DFT results

We ran LAK on SnGe$_2$Si$_5$ [P$\bar{4}$2m] (uniaxial [001] strain of +1%) and found that its calculated band gap is 0.80 eV.
When VCrSe$_4$ [P2/m] is calculated with r2SCAN+rVV10 (remark: doubtful: two programs disagree under rVV10), the magnetic moment per atom is 0.55 μB per atom.